{"compound": "ScRhIn2", "space_group": "I4/mmm", "method": "DFT-r2SCAN", "ħω_p [eV]": 4.43, "Fermi-surface rms average of v_F [×10⁵ m/s]": 5.73, "ρ_0λ product [×10⁻¹⁶ Ω m²]": 15.4, "minimum unscreened plasma frequency [eV]": 4.28, "ħω_p (max) [eV]": 4.72, "ρλ product along the best axis [×10⁻¹⁶ Ω m²]": 12.9}
{"compound": "Ba2Zn4Ge3Bi", "space_group": "P-4m2, tetragonal", "method": "DFT-r2SCAN", "ħω_p [eV]": 4.71, "Fermi-surface rms average of v_F [×10⁵ m/s]": 9.79, "ρ_0λ product [×10⁻¹⁶ Ω m²]": 24.0, "minimum unscreened plasma frequency [eV]": 1.19, "ħω_p (max) [eV]": 5.71, "ρλ product along the best axis [×10⁻¹⁶ Ω m²]": 16.6}
{"compound": "Hf6CrRu5", "space_group": "Immm, orthorhombic", "method": "r2SCAN+SOC", "orbital moment μ_L of Cr for spins parallel to the c axis [μ_B]": -0.087, "Cr orbital magnetic moment (spin quantization axis along b) [μ_B]": -0.095}
{"compound": "Pa2O4Se", "space_group": "R-3m, rhombohedral", "method": "DFT-r2SCAN", "density of states effective mass for electrons [m0]": 16, "N_c at room temperature [per cm³]": 1.6e+21, "energy separation between the two lowest conduction bands [eV]": 0.00, "hole mass [m0]": 0.77, "hole density-of-states effective mass [m0]": 2.2, "VB effective density of states at room temperature [per cm³]": 8.5e+19}
{"compound": "V4Cr3Al", "space_group": "P4/mmm", "method": "DFT-r2SCAN", "elastic modulus c11 [GPa]": 220, "elastic modulus c12 [GPa]": 80.5, "elastic modulus c13 [GPa]": 72.0, "elastic modulus c33 [GPa]": 241, "elastic modulus c44 [GPa]": 60.4, "elastic modulus c66 [GPa]": 82.8}
{"compound": "LiPt2Al", "space_group": "I4/mmm, tetragonal", "method": "DFT-r2SCAN", "cell volume per atom [Å³/atom]": 13.3}
{"compound": "Y3ScSi2", "space_group": "Immm, orthorhombic", "method": "DFT-r2SCAN", "reflectivity (450 nm) [%]": 43, "reflectivity (550 nm) [%]": 49, "reflectivity (633 nm) [%]": 50, "reflectivity (650 nm) [%]": 50}
{"compound": "K2NdAcO4", "space_group": "P2/m, monoclinic", "method": "DFT-r2SCAN", "effective mass of electrons [m0]": 0.73}